formula & symmetry & system & method & surface formation energy [J/m^2] \\
\hline
NaCaPbInSe$_{4}$ & Imma & (100) face & r2SCAN meta-GGA & 0.36 \\
Pb2FeRuO6 & I4mm & (110) surface & r2SCAN meta-GGA & 0.86 \\
Nd2YIn3O9 & P63cm & (11-20) surface & r2SCAN+rVV10 & 1.12 \\
Ba$_{4}$LaO$_{4}$ & I4/m & (101) face & r2SCAN meta-GGA & 0.28 \\